DFT results

We ran HSE06 on DyIrAl2 (space group Cmcm) (on the lattice of DyNiAl2) and found that its density of states within about 0.2 eV of the Fermi level is 0.432 states/eV per atom, its spin polarisation near the Fermi level is -1.16 % and its largest spin moment on one atom is 5.108 μB.
We ran r2SCAN on PtCoO₂ (space group R-3m) (-1% uniaxial strain along [1-100]) and found that its density of states within about 0.2 eV of the Fermi level is 0.120 states/eV per atom, its energy relative to the unstrained cell is 0.951 meV/atom and its uniaxial stress, positive in tension is -3.028 GPa.
We ran r2SCAN on Ag₄PdCu₃ (space group C2/m) and found that its density of states within about 0.2 eV of the Fermi level is 0.259 states/eV per atom.
We ran HSE12s on RhAgNiAl5 (space group P3m1) and found that its density of states within about 0.2 eV of the Fermi level is 0.197 states/eV per atom.
We ran BLYP+U on HoCo₃Cu₂ (space group P6/mmm) and found that its density of states within about 0.2 eV of the Fermi level is 0.863 states/eV per atom, its spin polarisation near the Fermi level is -47.01 % and its largest spin moment on one atom is 3.859 μB.
We ran HSE06 on Hf₄Zr₂CoBi₂ (space group Amm2) and found that its density of states within about 0.2 eV of the Fermi level is 0.459 states/eV per atom.
When YGaGe (space group P6₃/mmc) is calculated with PBEsol, the density of states within about 0.2 eV of the Fermi level is 0.284 states/eV per atom, the shear modulus (Hill average) is 35.49 GPa, the Young's modulus (Hill average) is 92.74 GPa, the elastic constant C11 is 130.1 GPa, the elastic constant C12 is 94.96 GPa and the elastic constant C13 is 40.46 GPa.
When Co5Ge2Si3 (space group P2/m) is calculated with r²SCAN+rVV10, the density of states within about 0.2 eV of the Fermi level is 0.394 states/eV per atom, the spin polarisation near the Fermi level is -28.09 % and the largest spin moment on one atom is 0.859 μB.
We ran AM05 on Sc₄Ag₂PdAl (space group R-3m) and found that its density of states within about 0.2 eV of the Fermi level is 0.818 states/eV per atom.
We ran MN15-L on Ba2Ag4In3Ga (space group P-4m2) (+1% uniaxial strain along [110]) and found that its density of states within about 0.2 eV of the Fermi level is 0.701 states/eV per atom.
When NpCuPO (space group P4/nmm) (+1.6% uniaxial strain along [001]) is calculated with PBEsol, the density of states within about 0.2 eV of the Fermi level is 1.341 states/eV per atom, the spin polarisation near the Fermi level is 95.36 %, the largest spin moment on one atom is 3.193 μB, the energy relative to the unstrained cell is 1.460 meV/atom and the uniaxial stress, positive in tension is 2.326 GPa.
When VMo₂C₂ (space group R-3m) is calculated with HSE06, the density of states within about 0.2 eV of the Fermi level is 0.382 states/eV per atom.
When NiAs-type niobium monosulfide (-2.25% uniaxial strain along [11-20], other dimensions held) is calculated with rMGGAC, the density of states within about 0.2 eV of the Fermi level is 0.633 states/eV per atom and the mean Fermi velocity is 5.711 10⁵ m/s.
When Sr₂PtAl (space group R3m) is calculated with LDA, the density of states within about 0.2 eV of the Fermi level is 0.813 states/eV per atom and the mean Fermi velocity is 3.948 10⁵ m/s.
When MnFe₂CoNi (space group Fmm2) is calculated with r2SCAN, the density of states within about 0.2 eV of the Fermi level is 0.981 states/eV per atom, the spin polarisation near the Fermi level is 6.53 % and the largest spin moment on one atom is 2.599 μB.
When La2Pd3CuIn4 (space group P-4m2) is calculated with LDA (VWN), the density of states within about 0.2 eV of the Fermi level is 0.697 states/eV per atom.